Calculated properties

Q: What does GGA-PBE give for NiCu in No. 65 (remark: doubtful: it includes the strain energy of another functional's geometry)?
A: The E − E(P4/mmm) is 12.94 meV/atom.